{"compound": "surface reaction CH3C(CH2)OH* → CH3C(CH)OH* + H* on the Si-terminated MnP-type RhSi(011) surface (axes b < a < c)", "method": "RPBE//rev-vdW-DF2", "forward activation barrier from the adsorbed reactant [eV]": 0.59, "saddle-point energy with respect to the gaseous reactant [eV]": 0.33}
{"compound": "tetragonal GeO2", "system": "Ge vacancy, charge -2, spin 1, about Ci symmetry, nucleus: O with 3 Ge at 1.86 to 1.93 Å, 2.55 Å from the atom with the most spin, mean of 2 alike", "method": "PBEsol on HSE06 geometries", "isotropic part of the ¹⁷O hyperfine tensor [MHz]": -1.35, "¹⁷O axial hyperfine parameter b with A∥ = a + 2b [MHz]": -3.02, "¹⁷O quadrupolar coupling constant CQ [MHz]": 7.02, "spin density integrated over the atom's Voronoi cell [electrons]": 0.040}
{"compound": "180°-twisted ZrSe2 bilayer with AbC CbA stacking", "system": "ε_biaxial = +2%, registry given bottom first, anions in caps", "method": "optB86b-vdW", "remark": "not checked against measurements; sensitive to the choice of valence shells", "ΔE vs. AbC AcB stacking [meV per unit cell]": 69.93, "perpendicular distance between facing atomic planes of neighbouring layers [Å]": 3.584}
{"compound": "otherwise H-covered Si(111)", "system": "reaction Si2H6(g) → Si2H5* + H* (dissociative adsorption) at two neighbouring top atoms (bare Si and bare Si), 1.15 nm² cell", "method": "r2SCAN+rVV10", "remark": "the saddle may be that of another motion", "transition-state interatomic distance of the Si–Si bond made in the reaction [Å]": 3.52, "d(H–Si) at the TS (bond formed) [Å]": 1.75, "d(Si–H) at the TS (bond cleaved) [Å]": 1.62, "lower bound on ν_imag at the transition state [cm^-1]": 41}
{"compound": "CHC–TiSi2(131) adsorption system (Strukturbericht C54 substrate, Si/Ti termination, Miller indices in the a < b < c setting)", "method": "rev-vdW-DF2", "net charge of the adsorbed species by Bader analysis [e]": -2.16, "work-function difference between the surface with and without the adsorbate, one adsorbate per 1.11 nm² [eV]": 0.06, "highest harmonic vibrational frequency of the adsorbate [cm^-1]": 2862}
{"compound": "reaction Ru(cymene)* → Ru(cyclo[C(C(CH3)2)CHCHC(CH3)CHCH])* + H* on Ru(10-11)", "system": "cymene: p-cymene", "method": "harmonic transition-state theory on optB88-vdW//rev-vdW-DF2", "remark": "the same calculation in rev-vdW-DF2 missed its lab check on barriers", "decadic logarithm of the forward rate coefficient in s⁻¹ at 200 °C": 5.0, "decadic logarithm of the forward rate coefficient in s⁻¹ at 300 °C": 6.3, "decadic logarithm of the forward rate coefficient in s⁻¹ at 400 °C": 7.3, "log10 of the backward rate constant in site⁻¹ s⁻¹ at 300 °C and unit coverages": 1.4}
{"compound": "HCHO adsorbate on the Ni/Si-terminated NiSi(111) facet", "method": "RPBE//rev-vdW-DF2", "remark": "the same calculation in rev-vdW-DF2 missed its lab check", "surface binding energy of the adsorbate, Eb (negative if bound) [eV]": -1.61, "formation energy referenced to gas-phase CH4, H2O and H2 [eV]": 0.76}
{"compound": "pristine surface of amorphous InGaZnO4", "system": "C atom (in CH3; bonded to 3 H, and to In of the surface) of reacted (3-dimethylaminopropyl)dimethylindium (split into C6H15InN (on O) and CH3 (on In)), 0.86 nm⁻² coverage", "method": "PBEsol ΔSCF on r2SCAN+rVV10 geometries", "remark": "not checked against measurements; one small patch, and a learned potential made the glass; other products may be lower", "core-level C 1s binding-energy shift (relative to C bonded to 3 H and In in gaseous InMe2(dmp)) [eV]": 0.70}
{"compound": "Al(CH3)2Cl adsorbed on Al-terminated θ-CuAl2(001) precovered with 15.7 Al per nm²", "system": "in-plane cell area 1.46 nm²", "method": "rev-vdW-DF2", "shortest Al-Al bond length at the adsorbate/surface interface [Å]": 2.69, "nearest-neighbour Cl_ads–Al_surf distance [Å]": 2.31, "Al–C bond distance in the adsorbate [Å]": 1.97, "Al–Cl bond distance in the adsorbate [Å]": 2.38}
{"compound": "gas-phase dissociation SnCl3(NEt2) → SnCl2(NEt2) + Cl", "method": "B2GP-PLYP-D3(BJ)//ωB97X-D3(BJ)", "remark": "not checked against measurements", "energy required to break the bond at T = 0 K [eV]": 3.26}
{"compound": "As-substituted 2H-WS2 (P63/mmc, 2.08% of S replaced, N_As = 7.7×10²⁰ cm⁻³)", "system": "bulk layered structure, periodically repeated neutral impurities, r2SCAN+rVV10 lattice of the pure host, spin-orbit coupling not included", "method": "LAK on r2SCAN+rVV10 geometries", "remark": "not checked against measurements", "band velocity at EF normalised to the undoped value after correction for band folding by the dopant array": 0.97, "spectral weight of the band crossing EF after unfolding [%]": 91, "As-projected weight of the band at EF [%]": 3.3, "projected weight of the undoped band on the atom to be replaced, at the Fermi surface [%]": 0.7}
{"compound": "Ta-substituted 2H-WS2 (P63/mmc, 4.17% of W replaced, N_Ta = 7.7×10²⁰ cm⁻³)", "system": "bulk layered structure, periodically repeated neutral impurities, r2SCAN+rVV10 lattice of the pure host, spin-orbit coupling not included", "method": "r2SCAN on r2SCAN+rVV10 geometries", "remark": "not checked against measurements", "VBM position above EF [eV]": 0.396, "energy difference between the conduction band edge and the Fermi level (Ec − EF) [eV]": 1.500}
{"compound": "delta-Pd2Al3", "system": "r2SCAN-relaxed structure", "method": "r2SCAN+SOC", "average Fermi velocity [×10⁵ m/s]": 10.3}
{"compound": "Al occupying Ru sites at an asymmetric grain boundary in CsCl-type RuAl (Σ = 27, misorientation 35.4°, boundary planes (1 -4 1) and (-11 -4 5))", "system": "most favorable arrangement found at an antisite density of 7.06 nm⁻²", "method": "r2SCAN + Landauer transport", "remark": "this method missed its lab check on pure metals' clean boundaries; includes any change in the boundary's own structure; a lower structure may exist; may depend on the cell's size; may not be converged", "change in specific resistance relative to the clean grain boundary [fΩ m²]": 1.2}
{"compound": "gas-phase dissociation IrCp(CO)(N2) → IrCp(N2) + CO", "method": "r2SCAN-D4//ωB97X-D3(BJ)", "remark": "not checked against measurements", "energy required to break the bond at T = 0 K [eV]": 2.98}
{"compound": "monoclinic HfO2", "space_group": "P21/c", "system": "interstitial Ti", "method": "HSE06 hybrid DFT", "remark": "a lower state may be missing; this method missed its lab check", "upper limit of the stable charge-state range [e]": 4}
{"compound": "monoclinic ZrO2", "space_group": "P21/c", "system": "Mg on Zr's site, charge -2, no free-carrier scattering, 1e20 defects/cm³, averaged over directions", "method": "r2SCAN + T-matrix and Boltzmann transport", "remark": "this method missed its lab check on dopants that give free carriers; the defect's scattering is probably a little low; the host's anharmonic force constants fit less well than usual", "relative decrease in lattice thermal conductivity κL at room temperature [%]": 14, "additional thermal resistivity at room temperature [m K/kW]": 15}
{"compound": "clean p(2×2)-reconstructed Ge(100) surface with asymmetric dimers", "system": "band of the Ge-Cl stretch of Cl bonded to Ge (one mode per cell) at the reacting site after the step HfCl4 → HfCl3* + Cl*, in-plane cell area of 1.3 nm²", "method": "r2SCAN+rVV10", "remark": "not checked against measurements; this method's intensities are noisy on Si and Ge, and weak ones by twofold or more; the product may have lower forms", "IR band intensity per simulation cell (electric field along the surface normal) [km/mol]": 3.7}
{"compound": "amorphous oxide with a metal composition of In:Ga:Zn = 10:1:1", "system": "H atom (neighbours In at 1.76 Å (which has 4 O), In at 2.13 Å (5 O); nearest O at 2.84 and 2.86 Å) at interstitial H (charge -1; as H on metal; nearest metals In at 1.8 Å, In at 2.1 Å, Ga at 2.9 Å, In at 3.6 Å and In at 3.7 Å)", "method": "HSE06 on r2SCAN geometries", "remark": "such values missed their lab check, which had only other elements; a learned potential made the glass; usually not the lowest form at this charge", "NQCC C_Q for ²H [MHz]": 0.056, "asymmetry parameter of the nuclear quadrupole interaction": 0.36}
{"compound": "bare Rh(111) slab", "system": "surface Rh atom (bonded to 9 Rh, and to C of the adsorbate; 0.1 Å above the adsorbate-free surface's top heavy atom) beside intact adsorbed pyridine, 1.01 nm⁻² coverage", "method": "r2SCAN ΔSCF on r2SCAN+rVV10 geometries", "remark": "its lab check passed, but had no case like this", "EB(Rh 3d5/2) (EF = 0, calibrated to one experimental line) [eV]": 306.83, "rhodium 3d5/2 core-electron binding energy shift (ΔCEBE) from the same level in the substrate [eV]": -0.39, "Rh 3d5/2 BE shift from the substrate line (initial-state part only) [eV]": -0.55, "final-state (screening) contribution to the Rh 3d5/2 binding energy shift from the substrate line [eV]": 0.16}
{"compound": "YAg2", "space_group": "I4/mmm", "system": "r2SCAN structure", "method": "r2SCAN + Boltzmann transport with a constant mean free path", "remark": "this method missed its lab check", "normal Hall coefficient at 295 K (low field along a, negative for n-type conduction) [×10⁻¹⁰ m³/C]": -3.04, "low-field ordinary RH (295 K, H ∥ c) [×10⁻¹⁰ m³/C]": 3.31, "ordinary Hall coefficient R0 in the weak-field limit at 295 K, averaged over directions (negative for electron-like carriers) [×10⁻¹⁰ m³/C]": -0.927}
{"compound": "AlN in the flat-layer P6_3/mmc-type hexagonal structure (planarity imposed), 33.3% of cation sites occupied by In", "system": "0% biaxial strain relative to the wurtzite phase's (0001) plane, one Al32In16N48 SQS cell", "method": "r2SCAN+rVV10", "average effective coordination number of Al": 3.4, "mean bond distance of Al to its bonded neighbours [Å]": 1.826, "average effective coordination number of In": 3.5, "mean bond distance of In to its bonded neighbours [Å]": 2.050, "average effective coordination number of N": 3.1, "mean bond distance of N to its bonded neighbours [Å]": 1.866}
{"compound": "appearance of F⁺ from gaseous SF2Cl under electron impact (co-products: SFCl + 2 e⁻)", "method": "ωB97M-V//ωB97X-D3(BJ)", "remark": "not checked against measurements", "reaction threshold energy from thermochemistry at 0 K [eV]": 19.53}
{"compound": "amorphous In-Ga-Zn oxide (In:Ga:Zn = 3:2:1)", "system": "O atom (neighbours Ga at 1.93 Å (which has 4 O), In at 2.25 Å (6 O), Zn at 2.25 Å (5 O), In at 2.32 Å (5 O), In at 2.55 Å (6 O); 2.96 Å from the defect) at an O vacancy (charge +1; the missing O was bonded to 1 In, 1 Ga and 1 Zn; nearest metals In at 2.2 Å, Ga at 2.5 Å, Zn at 2.6 Å, Zn at 2.7 Å and In at 3.4 Å)", "method": "LAK on r2SCAN geometries", "remark": "a learned potential made the glass; it may ionize in a larger cell; this form is never the stable one in HSE06", "Ns↑ − Ns↓ in the atom's PAW sphere [electrons]": 0.012, "p component of the local spin magnetization in the PAW sphere [electrons]": 0.025}
{"compound": "dissociation of adsorbed CH3CCH2 into adsorbed CH3CCH and H on Mo(110)", "method": "harmonic transition-state theory on optB88-vdW//rev-vdW-DF2", "remark": "the same calculation in rev-vdW-DF2 missed its lab check on barriers; no saddle, as the path falls straight to the products", "log10 of the backward rate constant in site⁻¹ s⁻¹ at 300 °C and unit coverages": 2.2}
{"compound": "bare, unpassivated (110) NiAl", "system": "surface Ni atom (bonded to 6 Al and 4 Ni, and to O of the adsorbate; 0.2 Å below the adsorbate-free surface's top heavy atom) beside reacted CO2 (split into O (on Al and Ni) and CO (on Ni)), 1.08 nm⁻² coverage", "method": "r2SCAN on r2SCAN+rVV10 geometries", "remark": "other products may be lower", "ground-state Bader charge of Ni [e]": -1.14, "Bader charge of Ni with the core hole (hole charge included) [e]": -0.50}
{"compound": "bixbyite In2O3", "space_group": "Ia-3", "system": "C on O's site next to a vacancy of O, charge 0, atom: O with 4 In at 2.14 to 2.28 Å, 2.6 Å from the defect", "method": "r2SCAN meta-GGA", "ground-state Bader charge of O [e]": -1.27, "change in O Bader charge relative to the perfect crystal [e]": 0.02}
{"compound": "gas-phase ion-pair formation e⁻ + Ta(OMe)3 → Ta(OMe)2⁺ + OCH3⁻ + e⁻", "method": "r2SCAN-D4//ωB97X-D3(BJ)", "remark": "not checked against measurements; a ground state's spin is unsure", "reaction threshold energy from thermochemistry at 0 K [eV]": 9.64}
{"compound": "reaction Ir(cod)(Cp)* + O* → Ir(cyclo[CCHCHCHCH])(cod)* + OH* on Ir(211)", "system": "cod: 1,5-cyclooctadiene", "method": "optB88-vdW//rev-vdW-DF2", "remark": "the same calculation in rev-vdW-DF2 missed its lab check", "ETS − EIS, with the reactants adsorbed separately as the initial state [eV]": 1.40}
{"compound": "rutile cell of 16 TiO2 formula units with 1 Ti replaced with Pb and 1 O atom removed", "system": "lowest-energy arrangement identified, zero stress, space group Cm (No. 8), axes of the ideal rutile cell with a ≤ b", "method": "DFT-LDA", "remark": "not checked against measurements; the rutile cell is partly reconstructed; the rutile cell can't hold a distortion that may lower it; the cell is polar, so this may be a frozen ferroelectric's response; undoped rutile TiO2 comes out much too soft; includes local shifts around the defects", "ionic polarization P_ion (nominal charges) [μC/cm2]": 11.4}
{"compound": "vacancy of P beside a vacancy of P across the layer in free-standing monolayer phosphorene", "method": "rev-vdW-DF2", "remark": "depends on the cell's size; not checked against measurements", "binding energy of the complex (neutral pair from neutral constituents, positive = bound) [eV]": 1.02}
{"compound": "non-crystalline Si3N4 with 4.3 surface NH2 and 4.3 surface NH per square nanometer", "system": "reaction N-H* + RuCpEt(CO)2 → N-RuEt(CO)2* + CpH (RuCpEt(CO)2 = dicarbonyl(cyclopentadienyl)(ethyl)ruthenium), A = 1.16 nm² per cell", "method": "rev-vdW-DF2//r2SCAN+rVV10", "remark": "not checked against measurements; its edge-sharing tetrahedra may be unusually reactive; one patch of a glass that a learned potential made; the slab has a lower form", "ΔE, separated reactants → adsorbed products [eV]": 0.48, "net reaction energy with reactants and products at infinite separation [eV]": 1.07, "byproduct desorption energy, E_des [eV]": 0.59}